First-principles data

| Compound | Symmetry | Case | Method | Sb isomer shift δ (vs. InSb) [mm/s] | Quadrupole coupling eQV_zz at the Sb site [mm/s] | Principal EFG component V<sub>zz</sub> at the Sb site [×10²¹ V/m²] | EFG asymmetry parameter η at the Sb site |
|---|---|---|---|---|---|---|---|
| Cr1 Hf6 Sb2 | No. 189 | Mössbauer hyperfine parameters of 121Sb | r²SCAN | 2.36 | 0.24 | -0.54 | 0.00 |